{"compound": "free-standing ZrO2 slab (parent phase: polar orthorhombic Pca21, orientation: (111), cation layers: 5)", "system": "bulk P ∥ c, 1×2 cell, 1 × [F⁻(ads) on the +P face, substitutional F_O on the −P face] per 92 Å² cell", "method": "one-shot HSE06 on r2SCAN+rVV10 orbitals and geometries", "remark": "not checked against measurements; includes the effect of the field from its faces' net charge", "slab excess energy over the bulk crystal and isolated HF and H2O at 0 K, divided by the combined area of both faces [J/m²]": 0.943, "energy with respect to the bulk monoclinic (P21/c) phase and isolated HF and H2O molecules at 0 K [meV per cation]": 331.7, "reaction energy per pair of surface charges added to the bare film, consuming HF and releasing H2O (negative = favorable) [eV]": -3.455}
{"compound": "free-standing HfO2 slab (parent phase: polar orthorhombic Pca21, orientation: (111), cation layers: 8)", "system": "polar axis [001], H2O-covered surfaces (4 H2O/45 Å² each)", "method": "r2SCAN+rVV10", "remark": "not checked against measurements; includes the effect of the field from its faces' net charge", "surface excess energy per unit area relative to the parent crystal and gaseous H2O at 0 K, averaged over both sides [J/m²]": -0.028, "energy above the monoclinic bulk (space group P21/c), with H2O referenced to the free molecule at 0 K [meV per cation]": 39.9}
{"compound": "free-standing Hf0.5Zr0.5O2 slab (parent phase: polar orthorhombic Pca21, orientation: (001), cation layers: 6)", "system": "polar axis: c, cation order: alternating Hf/Zr planes, HF uptake per face: 1 per 26 Å² cell, face labels: by as-cut polarization", "method": "PBEsol on r2SCAN+rVV10 geometries", "remark": "not checked against measurements; the film left that phase as it relaxed, and what it became depends on the search", "surface excess energy per unit area relative to the parent crystal and gaseous HF at 0 K, averaged over both sides [J/m²]": 0.360, "energy above the monoclinic bulk (space group P21/c), with HF referenced to the free molecule at 0 K [meV per cation]": 154.9}